trigonal CuBaTeO₆ (P312), (112̄0) surface plane, 7.7 Å thick layer | PBEsol | surface energy γ 0.91 J/m²
trigonal BiSn₄In₄Sb₃ (P3m1) | r2SCAN | average volume per atom 29.8 Å3/atom
tetragonal Sn₂Ta (I4/mcm), (101) surface plane, 10.8 Å thick layer | rVV10 | work function Φ 4.46 eV
La2Sn2O7 (Fd-3m), Fe substituting for Sn, 1 in 8 | r2SCAN (remark: doubtful) | calculated maximum gap around the Fermi energy 0.939 eV; vs measured: undoped La2Sn2O7 (cubic, Fd-3m): optical gap 3.93 eV (hydrothermal powder, 13 nm crystallites, from absorption edge, UV-vis diffuse reflectance)